anti-ThCr2Si2-type La2BiO2, F dopant on an O site (FO), sublattice concentration 1/10 / PBEsol / electronic density of states near the Fermi level (within about 0.4 eV) 0.180 states/eV per atom
YInAl2N4 in I-4, tetragonal, neutral vacancy on the In sublattice (VIn), 40-atom simulation cell / TM / total magnetic moment per cell 3 μ_B / maximum atom-resolved spin moment 0.395 μ_B